Task: estimate the r2SCAN-D4//ωB97X-D3(BJ) result for the gas-phase dissociative ionization e⁻ + SnCpMe3 → SnCpMe2 + CH3⁺ + 2 e⁻ (remark: not checked against measurements).
Answer: thermochemical threshold energy at 0 K 12.73 eV

Task: estimate the PBE0-D3(BJ)//ωB97X-D3(BJ) result for the gas-phase dissociative ionization e⁻ + Ta(O)Me3 → Ta(O)Me2 + CH3⁺ + 2 e⁻ (remark: not checked against measurements).
Answer: thermochemical threshold energy at 0 K 13.42 eV

Q: What does ωB97M-V//ωB97X-D3(BJ) give for electron-impact cracking of AlH(CF3) gas to Al(CF3)⁺ + H + 2e⁻ (remark: not checked against measurements)?
A: The thermochemical threshold energy at 0 K is 10.33 eV.

Task: estimate the CCSD(T)//ωB97X-D3(BJ) result for the gas-phase dissociative ionization e⁻ + SiCl3(OSiH3) → SiCl2(OSiH3) + Cl⁺ + 2 e⁻ (remark: not checked against measurements).
Answer: thermochemical threshold energy at 0 K 17.73 eV

Task: estimate the PBE0-D3(BJ)//ωB97X-D3(BJ) result for dissociative electron attachment to gas-phase RuHF yielding F⁻ and RuH (remark: not checked against measurements; a ground state's spin is unsure).
Answer: thermochemical threshold energy at 0 K 1.08 eV

Q: What does r2SCAN-D4//ωB97X-D3(BJ) give for the OH⁻ + ZrCl(OH) fragmentation channel in DEA to gaseous ZrCl(OH)2 (remark: not checked against measurements; a ground state's spin is unsure)?
A: The thermochemical threshold energy at 0 K is 3.96 eV.

Q: What does PBE0-D3(BJ)//ωB97X-D3(BJ) give for the NH2⁻ + AlCl fragmentation channel in DEA to gaseous AlCl(NH2) (remark: not checked against measurements)?
A: The thermochemical threshold energy at 0 K is 1.98 eV.

Task: estimate the r2SCAN-D4//ωB97X-D3(BJ) result for the gas-phase dissociative ionization e⁻ + 2-C4F6 → CF3CCCF2⁺ + F + 2 e⁻ (parent molecule: hexafluoro-2-butyne).
Answer: thermochemical threshold energy at 0 K 13.31 eV

Q: What does ωB97M-V//ωB97X-D3(BJ) give for the gas-phase dissociative ionization e⁻ + SiCpH → SiH + Cp⁺ + 2 e⁻ (remark: not checked against measurements)?
A: The thermochemical threshold energy at 0 K is 11.45 eV.

Task: estimate the B2GP-PLYP-D3(BJ)//ωB97X-D3(BJ) result for the gas-phase dissociative ionization e⁻ + GeMe3(NSi2H6) → GeMe2(NSi2H6)⁺ + CH3 + 2 e⁻ (remark: not checked against measurements).
Answer: thermochemical threshold energy at 0 K 9.41 eV

Task: estimate the B2GP-PLYP-D3(BJ)//ωB97X-D3(BJ) result for the gas-phase dissociative ionization e⁻ + Cu(nacnac)(NH3) → Cu(NH3) + nacnac⁺ (rearranged) + 2 e⁻ (nacnac: N,N'-dimethyl-2,4-pentanediiminato) (remark: not checked against measurements).
Answer: thermochemical threshold energy at 0 K 8.30 eV

Task: estimate the B2GP-PLYP-D3(BJ)//ωB97X-D3(BJ) result for the gas-phase ion-pair formation e⁻ + HfF2(OH)2 → HfF2(OH)⁺ + OH⁻ + e⁻ (remark: not checked against measurements).
Answer: thermochemical threshold energy at 0 K 11.48 eV

Q: What does B2GP-PLYP-D3(BJ)//ωB97X-D3(BJ) give for the dipolar dissociation (DD) channel e⁻ + ZrCl(NH2) → Cl⁻ + [Zr(NH2)]⁺ + e⁻ (gas phase) (remark: not checked against measurements; a ground state's spin is unsure)?
A: The thermochemical threshold energy at 0 K is 7.73 eV.

Q: What does PBE0-D3(BJ)//ωB97X-D3(BJ) give for the gas-phase dissociative electron attachment e⁻ + SnCl2(SMe2) → SnCl(SMe2)⁻ (as loosely held pieces) + Cl (remark: not checked against measurements)?
A: The thermochemical threshold energy at 0 K is 3.12 eV.

Task: estimate the B2GP-PLYP-D3(BJ)//ωB97X-D3(BJ) result for the gas-phase dissociative electron attachment e⁻ + dmamp → (CH3)2NCH2C(CH3)2⁻ + O (parent molecule: 1-dimethylamino-2-methyl-2-propoxyl radical) (remark: not checked against measurements).
Answer: thermochemical threshold energy at 0 K 3.63 eV

Task: estimate the CCSD(T)//ωB97X-D3(BJ) result for the gas-phase ion-pair formation e⁻ + Ir(MeCp) → Ir⁻ + MeCp⁺ + e⁻ (remark: not checked against measurements; a ground state's spin is unsure).
Answer: thermochemical threshold energy at 0 K 9.44 eV

Task: estimate the ωB97M-V//ωB97X-D3(BJ) result for the dissociative (e,2e) reaction of gas-phase CN leading to C⁺ and atomic N (parent molecule: cyano radical) (remark: not checked against measurements).
Answer: thermochemical threshold energy at 0 K 18.77 eV

Q: What does B2GP-PLYP-D3(BJ)//ωB97X-D3(BJ) give for the gas-phase ion-pair formation e⁻ + In(NH3) → In⁻ + NH3⁺ + e⁻ (remark: not checked against measurements; an atom's spin-orbit lowering may be too small)?
A: The thermochemical threshold energy at 0 K is 10.09 eV.

Q: What does CCSD(T)//ωB97X-D3(BJ) give for the reaction RuO2(OH)(g) + e⁻ → RuO(OH)⁻(g) + O(g) (remark: not checked against measurements; some of this molecule's thresholds have a large triples correction; a ground state's spin is unsure)?
A: The thermochemical threshold energy at 0 K is 3.09 eV.

Q: What does PBE0-D3(BJ)//ωB97X-D3(BJ) give for the reaction OsOCl2(g) + e⁻ → OsOCl⁻(g) + Cl(g) (remark: not checked against measurements)?
A: The thermochemical threshold energy at 0 K is 1.59 eV.

Q: What does CCSD(T)//ωB97X-D3(BJ) give for the gas-phase ion-pair formation e⁻ + AlH(iPr) → AlH⁻ + iPr⁺ + e⁻ (remark: not checked against measurements)?
A: The thermochemical threshold energy at 0 K is 8.70 eV.

Q: What does r2SCAN-D4//ωB97X-D3(BJ) give for the gas-phase dissociative electron attachment e⁻ + Co(CO)2(NO)(CNMe) → Co(CO)2(CNMe)⁻ + NO (CNMe: methyl isocyanide) (remark: not checked against measurements; the double hybrid and the other functionals disagree)?
A: The thermochemical threshold energy at 0 K is 0.95 eV.

Q: What does B2GP-PLYP-D3(BJ)//ωB97X-D3(BJ) give for the gas-phase dissociative ionization e⁻ + Ir(hfac)(CO) → Ir(CO) + hfac⁺ (rearranged) + 2 e⁻ (hfac: hexafluoroacetylacetonato) (remark: not checked against measurements)?
A: The thermochemical threshold energy at 0 K is 13.87 eV.

Q: What does r2SCAN-D4//ωB97X-D3(BJ) give for the gas-phase dissociative electron attachment e⁻ + MoCl3(NCMe) → MoCl2(NCMe) + Cl⁻ (NCMe: acetonitrile) (remark: not checked against measurements)?
A: The thermochemical threshold energy at 0 K is -0.59 eV.

Q: What does ωB97M-V//ωB97X-D3(BJ) give for the gas-phase dissociative ionization e⁻ + AlHMeCl → AlHMe⁺ + Cl + 2 e⁻ (remark: not checked against measurements)?
A: The thermochemical threshold energy at 0 K is 11.75 eV.

Q: What does B2GP-PLYP-D3(BJ)//ωB97X-D3(BJ) give for electron-impact cracking of CF2Cl2 gas to CF2Cl⁺ + Cl + 2e⁻ (remark: this method's mean absolute error is over its lab check's limit)?
A: The thermochemical threshold energy at 0 K is 11.83 eV.

Task: estimate the B2GP-PLYP-D3(BJ)//ωB97X-D3(BJ) result for the gas-phase dissociative electron attachment e⁻ + i-C3F7I → i-C3F7 + I⁻ (parent molecule: heptafluoro-2-iodopropane) (remark: not checked against measurements).
Answer: thermochemical threshold energy at 0 K -0.84 eV

Task: estimate the B2GP-PLYP-D3(BJ)//ωB97X-D3(BJ) result for the gas-phase ion-pair formation e⁻ + Co(MeCp)H → Co(MeCp)⁺ + H⁻ + e⁻ (remark: not checked against measurements).
Answer: thermochemical threshold energy at 0 K 9.03 eV

Q: What does B2GP-PLYP-D3(BJ)//ωB97X-D3(BJ) give for the ionizing collision of an electron with a free IrCl(PF3) molecule producing Ir(PF3) + Cl⁺ + 2e (remark: not checked against measurements)?
A: The thermochemical threshold energy at 0 K is 16.10 eV.

Task: estimate the ωB97M-V//ωB97X-D3(BJ) result for the gas-phase dissociative ionization e⁻ + Ta(CH2Ph)Cl4 → Ta(CH2Ph)Cl3⁺ + Cl + 2 e⁻ (remark: not checked against measurements).
Answer: thermochemical threshold energy at 0 K 10.09 eV

Q: What does r2SCAN-D4//ωB97X-D3(BJ) give for the gas-phase ion-pair formation e⁻ + ZrCp2Me → ZrCp2⁺ + CH3⁻ + e⁻ (remark: not checked against measurements)?
A: The thermochemical threshold energy at 0 K is 8.13 eV.

Q: What does ωB97M-V//ωB97X-D3(BJ) give for the dipolar dissociation (DD) channel e⁻ + BBrI2 → I⁻ + [BBrI]⁺ + e⁻ (gas phase) (remark: not checked against measurements)?
A: The thermochemical threshold energy at 0 K is 7.29 eV.